DFT results

formula  system  functional  result
monoclinic P21/c HfO₂ with 6.25% cation-site Al doping and 1.56% of O sites vacant for charge compensation  film constrained in plane to the (001) net of the polar phase, biaxially strained by -2%, own lowest-energy orientation, alloy modeled by one Hf₃₀Al₂O₆₃ SQS  r2SCAN+rVV10  Al effective coordination number 5.3; d_mean(Al), bond length 1.924 Å; Hf effective coordination number 6.5; d_mean(Hf), bond length 2.103 Å; O effective coordination number 3.3; d_mean(O), bond length 2.091 Å
Al:ZrO₂ in the antipolar Pbca phase, 6.25 cation% Al, with compensating V_O on 1.56% of O sites  film constrained in plane to the (111) net of the polar phase, biaxially strained by -2%, own lowest-energy orientation, alloy modeled by one Zr₃₀Al₂O₆₃ SQS  r2SCAN+rVV10  Al effective coordination number 4.9; d_mean(Al), bond length 1.895 Å; Zr effective coordination number 6.7; d_mean(Zr), bond length 2.135 Å; O effective coordination number 3.3; d_mean(O), bond length 2.115 Å
layered hexagonal (held flat) Al0.67Sc0.33N with Zn on 12.5% of the cation sites and compensating vacancies on 4.17% of the N sites  stress-free, one quasi-random Al26Sc16Zn6N46 cell  r2SCAN+rVV10  Al effective coordination number 4.4; d_mean(Al), bond length 1.961 Å; Sc effective coordination number 4.7; d_mean(Sc), bond length 2.114 Å; Zn effective coordination number 3.9; d_mean(Zn), bond length 2.057 Å
zinc- and titanium-codoped wurtzite AlN, with 16.7% and 16.7% of cation sites occupied, respectively  zero pressure, one Al₃₂Zn₈Ti₈N₄₈ SQS  r2SCAN+rVV10  Al effective coordination number 3.9; d_mean(Al), bond length 1.890 Å; Zn effective coordination number 3.9; d_mean(Zn), bond length 2.023 Å; Ti effective coordination number 3.9; d_mean(Ti), bond length 1.920 Å